Simulation summary

Within DFT (r2SCAN), AlRe₂W [Fm3̄m, cubic] is found to have a formation energy per atom of -0.2 eV atom⁻¹. Within r²SCAN+rVV10, BrO₃SbTe [P3m1, trigonal] is found to have a formation energy per atom of -1.1 eV atom⁻¹. Ca₂N₃P [Cmc2₁, orthorhombic] was studied in DFT (r2SCAN), where its formation energy per atom equals -1.2 eV atom⁻¹. Se₃Tl₅ [I4/m, tetragonal] was studied in DFT (r2SCAN), where its formation energy per atom equals -0.4 eV atom⁻¹. Within DFT (r2SCAN), PtGe2 [Pa-3] is found to have a formation energy per atom of -0.2 eV atom⁻¹. NSi [Pbca, orthorhombic] was studied in hybrid DFT (HSE06), where its formation energy per atom equals -0.9 eV atom⁻¹. Within DFT (PBEsol), ScSn3 [Cmcm] is found to have a formation energy per atom of -0.4 eV atom⁻¹. AuNaTe [Pmma, orthorhombic] was studied in r²SCAN+rVV10, where its formation energy per atom equals -0.5 eV atom⁻¹. INi₂Po₂ [R3̄m, rhombohedral] was studied in DFT (r2SCAN), where its formation energy per atom equals -0.1 eV atom⁻¹. Na₃O₄Ta [C2/m, monoclinic] was studied in hybrid DFT (HSE06), where its formation energy per atom equals -2.4 eV atom⁻¹. Within DFT (r2SCAN), Li₇Mo₂NiO₁₀ [P1̄, triclinic] is found to have a formation energy per atom of -2.1 eV atom⁻¹. calomel (ClHg) was studied in r²SCAN+rVV10, where its formation energy per atom equals -0.7 eV atom⁻¹. Experiment gives it a formation enthalpy of -265.37 kJ/mol for Hg2Cl2 (calomel, 298 K). L12 AlZr₃ was studied in DFT (r2SCAN), where its formation energy per atom equals -0.3 eV atom⁻¹. Within r²SCAN+rVV10, ice XI (H₂O) is found to have a formation energy per atom of -1.1 eV atom⁻¹. As measured, H2O (ice I (hexagonal), P63/mmc) has a formation enthalpy of -292.72 kJ/mol, or -1.0113 eV/atom (273 K). Within DFT (r2SCAN), CsLiO₄W [P6₃, hexagonal] (nonmagnetic calculation) is found to have a formation energy per atom of -2.4 eV atom⁻¹. Be₂K₃Sb₃Zn [P6̄m2, hexagonal] was studied in DFT (r2SCAN), where its formation energy per atom equals -0.4 eV atom⁻¹. ScSn₂Zr₅ [I4/mmm, tetragonal] was studied in DFT (r2SCAN), where its formation energy per atom equals -0.4 eV atom⁻¹. GeSe [Cmc2₁, orthorhombic] was studied in r²SCAN+rVV10, where its formation energy per atom equals -0.2 eV atom⁻¹. In the lab, GeSe (Pnma) shows a formation enthalpy of -50.3 kJ/mol, or -0.261 eV/atom (298.15 K, fluorine combustion calorimetry). Cs₂NiSb₂ [Cmcm, orthorhombic] was studied in r²SCAN+rVV10, where its formation energy per atom equals -0.4 eV atom⁻¹. La2ZnSnO6 [R-3] was studied in DFT (r2SCAN), where its formation energy per atom equals -2.8 eV atom⁻¹. Within DFT (r2SCAN), CsK2PdH3 [P4/mmm] is found to have a formation energy per atom of -0.3 eV atom⁻¹. Li₃Ni₂ [I4₁/amd, tetragonal] was studied in DFT (r2SCAN), where its formation energy per atom equals 0.3 eV atom⁻¹. Within DFT (r2SCAN), Mg₂Pt₂Sn [P3m1, trigonal] is found to have a formation energy per atom of -0.8 eV atom⁻¹. Within r²SCAN+D4, PtSeTe [P3̄m1, trigonal] is found to have a formation energy per atom of -0.4 eV atom⁻¹.